Calculated properties

## CGe13 [#119], +2% biaxial strain in the (001) plane
PET-OMAD-S (machine-learned potential) results
volume per atom: 21.4 Å3/atom

## AlGaPd2Sr [#119]
rVV10 results
theoretical band gap: 0.00 eV

## Na2PbS3SeTh [#6]
GGA-PBEsol results
remark: doubtful
harmonic average of the effective mass of holes over crystal directions: 0.807 m₀

## InPSi [#160]
MACE-MPA-0 (machine-learned potential) results
K0: 67 GPa